First-principles data

compound	symmetry	case	functional	remark	maximum zone-center phonon frequency (no LO-TO splitting) [cm⁻¹]	experimental value
zinc metasilicate (ZnSiO3)	R32, no. 155	-0.5% biaxial strain parallel to (0001)	DFT-PBEsol	without LO-TO splitting	803	-
FePt4Pd3	I4/mmm, no. 139	-	MACE-MPA-0 (machine-learned potential)	without LO-TO splitting	209	-
La2Mn2CGe2	C2/m, no. 12	-	PET-OMat-S (machine-learned potential)	without LO-TO splitting	689	-
Ti2Mo5	C2/m	-	PET-OMAD-S (machine-learned potential)	without LO-TO splitting	285	-
rocksalt thallium(I) chloride	-	+2% biaxial strain parallel to (110)	GAM	without LO-TO splitting	65	unstrained TlCl (Pm-3m): zone-centre TO phonon 62.8 cm⁻¹ (infrared absorption maximum)
LaY4	Cmmm, no. 65	-	DFT-HSE06	without LO-TO splitting	168	-
Ge2Zn2STe3	P4/mmm, no. 123	-	SevenNet-0 (machine-learned potential)	without LO-TO splitting	185	-
BaSrHgGe	F-43m	-	PET-OMAD-S (machine-learned potential)	without LO-TO splitting	103	-
CaNb2In4	I4/mmm, no. 139	-	PET-OMat-S (machine-learned potential)	without LO-TO splitting	209	-
Cr9Ir	C2/m, no. 12	-	PET-OMat-S (machine-learned potential)	without LO-TO splitting	306	-
gallium vanadate (GaVO4)	Cmcm, no. 63	-	MACE-MPA-0 (machine-learned potential)	without LO-TO splitting	910	-
ZrNiZnSi2	I-4m2, no. 119	-	DFT-HSE06	without LO-TO splitting	529	-
PbGeBr4	P2/m, no. 10	-	rVV10	without LO-TO splitting	159	-
SrCoSb	P6_3/mmc, no. 194	-	DFT-PBEsol	without LO-TO splitting	250	-
CrMn2AlB4	Pmmm	-	DFT-HSE06	without LO-TO splitting	943	-
NiAl2Cu5	Pmmm, no. 47	-	PET-OMat-S (machine-learned potential)	without LO-TO splitting	316	-
TaCu2Al	P6_3/mmc, no. 194	-	PET-OMat-S (machine-learned potential)	without LO-TO splitting	342	-
ScInN2	R-3m, no. 166	-	DFT-PBEsol	without LO-TO splitting	580	-
BaSrMnZn2As2O2	I4mm	-	MACE-MPA-0 (machine-learned potential)	without LO-TO splitting	444	-
Hf2VNi3	R-3m, no. 166	-	PET-OMat-S (machine-learned potential)	without LO-TO splitting	319	-
ZrMnPd6	P4/mmm, no. 123	-	DFT (LDA)	without LO-TO splitting	222	-
SrGaSiH	P3m1, no. 156	+1.2% biaxial strain parallel to (10-10)	DFT-PBEsol	without LO-TO splitting	1101	-
Fe2CoMn3Ni2	R3m, no. 160	-	PET-OMat-S (machine-learned potential)	without LO-TO splitting	279	-
MgNbOsAl	F-43m, no. 216	-	vdW-DF	without LO-TO splitting	356	-